DFT results

| compound | symmetry | functional | wavelength (dip in reflectance) [nm] | reflectance (dip in reflectance) [%] |
|---|---|---|---|---|
| CrNi2Cu | P4/mmm | r²SCAN | 480 | 63 |
| Sc5Ni4Zn | P4/mmm | r²SCAN | 540 | 33 |
| Ti2Au8Al | Immm | r²SCAN | 570 | 50 |
| InNbS2 | P6_3/mmc | r²SCAN | 670 | 36 |
| Sr6MgZn5 | Cmmm | r²SCAN | 690 | 57 |
| Ba2LaAu6 | P6/mmm | r²SCAN | 410 | 27 |
| Zn3Al7 | C2/m | r²SCAN | 690 | 75 |
| Ba2Zn | I4/mmm | r2SCAN+rVV10 | 460 | 41 |
| YAgZn10 | Pmmm | r²SCAN | 720 | 59 |
| CaLa2YSe4 | P2/m | r2SCAN+rVV10 | 440 | 8 |
| NbV3Mn4 | Pmmm | r²SCAN | 530 | 47 |
| Nb4AuInC2 | P-6m2 | r²SCAN | 560 | 46 |
| BaIn4 | C2/m | r²SCAN | 620 | 60 |
| Tb3Rh3Ga8 | Immm | r²SCAN | 480 | 49 |
| Ce3B2N4 | Immm | r²SCAN | 660 | 32 |
| Y5Rh2Ir | Pbam | r²SCAN | 600 | 46 |
| Sc6VBi2 | P-62m | r²SCAN | 480 | 39 |
| Sr2RuRhGe2 | P-4m2 | r²SCAN | 470 | 36 |
| CaMn2Si2 | I4/mmm | r²SCAN | 400 | 41 |
| HfIrPt2 | P4/mmm | r²SCAN | 550 | 47 |
| Sr2PtSb2 | C2/m | r2SCAN+rVV10 | 630 | 36 |
| HfNiRhZn | F-43m | r²SCAN | 610 | 35 |
| HfPdZnAl | F-43m | r²SCAN | 410 | 39 |
| La5Bi4Sb | I4/m | r2SCAN+rVV10 | 660 | 36 |
| CaMg2Ga2 | I4/mmm | r²SCAN | 440 | 42 |
| BaLa3S4 | P63/mmc | r2SCAN+rVV10 | 540 | 9 |
| CrB-type SrSi | Cmcm | r²SCAN | 460 | 37 |
| NbIr7 | Fm-3m | r²SCAN | 420 | 65 |
| BaAg2AuZn | Imm2 | r²SCAN | 510 | 61 |
| La3Pt4Si2 | C2/m | r²SCAN | 470 | 37 |
| MgRuZn2 | P4/mmm | r²SCAN | 510 | 38 |
| LaZn3Si2 | C2/m | r²SCAN | 480 | 53 |